Simulation summary

With r²SCAN shifted to the HSE06 gap, we obtain for SrTeO4 (Pbcn) a n(0) of 1.77, an electronic dielectric constant of 3.13, a RI at 589 nm of 1.79, a Δn(λ → ∞) of 0.040, a double refraction for 589 nm light of 0.044 and an Abbe's number of 42. With r²SCAN shifted to the HSE06 gap, we obtain for KO₈RbRe₂ (C2/m, No. 12) a n(0) of 1.78, an electronic dielectric constant of 3.17, a RI at 589 nm of 1.81, a Δn(λ → ∞) of 0.021, a double refraction for 589 nm light of 0.023 and an Abbe's number of 33. Calculations on AmRa₂S₆ (P4₂/nmc, No. 137) with r²SCAN+rVV10 shifted to the HSE06 gap yield a n(0) of 2.93, an electronic dielectric constant of 8.56, a RI at 589 nm of 1.76, a Δn(λ → ∞) of 0.335, a double refraction for 589 nm light of 0.848 and a threshold energy for direct absorption of 1 per micrometer of 1.00 eV. Calculations on Na₂ZnP₂O₇ (disodium zinc pyrophosphate) (P4₂/mnm, No. 136) with r²SCAN shifted to the HSE06 gap yield a n(0) of 1.55, an electronic dielectric constant of 2.41, a RI at 589 nm of 1.56, a Δn(λ → ∞) of 0.004, a double refraction for 589 nm light of 0.004 and an Abbe's number of 76. Calculations on In₆SnTe₁₀ (C2, No. 5) with r²SCAN+rVV10 shifted to the HSE06 gap yield a n(0) of 3.05, an electronic dielectric constant of 9.27, a RI at 589 nm of 3.72, a Δn(λ → ∞) of 0.038, a double refraction for 589 nm light of 0.042 and a threshold energy for direct absorption of 1 per micrometer of 1.76 eV. Calculations on CaIrO₆Rh (P3̄1c, No. 163) with r²SCAN shifted to the HSE06 gap yield a n(0) of 3.89, an electronic dielectric constant of 15.1, a RI at 589 nm of 1.62, a Δn(λ → ∞) of 2.327, a double refraction for 589 nm light of 0.658 and a threshold energy for direct absorption of 1 per micrometer of 0.88 eV. With r²SCAN shifted to the HSE06 gap + spin-orbit coupling, we obtain for In₂PoS₂ (I4₁md, No. 109) a n(0) of 2.58, an electronic dielectric constant of 6.65, a RI at 589 nm of 2.94, a Δn(λ → ∞) of 0.057, a double refraction for 589 nm light of 0.081 and a threshold energy for direct absorption of 1 per micrometer of 1.80 eV. Calculations on AcNp₂Rb₃S₆ (C2/m, No. 12) with r²SCAN+rVV10 shifted to the HSE06 gap yield a n(0) of 2.24, an electronic dielectric constant of 5.02, a RI at 589 nm of 2.62, a Δn(λ → ∞) of 0.268, a double refraction for 589 nm light of 0.679 and a threshold energy for direct absorption of 1 per micrometer of 1.97 eV. With r²SCAN+U+rVV10 shifted to the HSE06 gap, we obtain for Al₂Br₈V (C2/c, No. 15) a n(0) of 1.82, an electronic dielectric constant of 3.30, a RI at 589 nm of 1.85, a Δn(λ → ∞) of 0.034, a double refraction for 589 nm light of 0.038 and an Abbe's number of 37. Calculations on GaLa₃MgSe₇ (P6₃, No. 173) with r²SCAN+rVV10 shifted to the HSE06 gap yield a n(0) of 2.66, an electronic dielectric constant of 7.07, a RI at 589 nm of 2.86, a Δn(λ → ∞) of 0.017, a double refraction for 589 nm light of 0.011 and an Abbe's number of 10. With r²SCAN shifted to the HSE06 gap, we obtain for CuK₂O₁₀Si₄ (P2₁/m, No. 11) a n(0) of 1.53, an electronic dielectric constant of 2.35, a RI at 589 nm of 1.54, a Δn(λ → ∞) of 0.040, a double refraction for 589 nm light of 0.044 and an Abbe's number of 70. Calculations on Rb2LiCmBr6 (Fm-3m) with r²SCAN+rVV10 shifted to the HSE06 gap yield a n(0) of 1.74, an electronic dielectric constant of 3.04, a RI at 589 nm of 1.77, an Abbe's number of 38, a threshold energy for direct absorption of 1 per micrometer of 5.47 eV and a theoretical absorption onset relative to the band gap of 0.15 eV. Calculations on Br₂Cl₂Pt (Cmmm, No. 65) with r²SCAN+rVV10 shifted to the HSE06 gap yield a n(0) of 2.73, an electronic dielectric constant of 7.47, a RI at 589 nm of 3.76, a Δn(λ → ∞) of 0.383, a double refraction for 589 nm light of 1.075 and a threshold energy for direct absorption of 1 per micrometer of 1.93 eV. When Br2Cl2Pt (phase not stated) is measured, the refractive index is 2.07 (at 589 nm). With r²SCAN+rVV10 shifted to the HSE06 gap, we obtain for CaRb₂Te₄Th (P2/m, No. 10) a n(0) of 2.40, an electronic dielectric constant of 5.78, a RI at 589 nm of 2.68, a Δn(λ → ∞) of 0.138, a double refraction for 589 nm light of 0.238 and a threshold energy for direct absorption of 1 per micrometer of 2.64 eV. With r²SCAN+rVV10 shifted to the HSE06 gap, we obtain for CsI₄RbSn (I4mm, No. 107) a n(0) of 2.38, an electronic dielectric constant of 5.67, a RI at 589 nm of 2.42, a Δn(λ → ∞) of 0.472, a double refraction for 589 nm light of 0.354 and a threshold energy for direct absorption of 1 per micrometer of 1.17 eV. Calculations on C13H11NO3S (P-1) with r²SCAN+rVV10 shifted to the HSE06 gap yield a n(0) of 1.89, an electronic dielectric constant of 3.56, a RI at 589 nm of 1.99, a Δn(λ → ∞) of 0.415, a double refraction for 589 nm light of 0.544 and an Abbe's number of 7.9.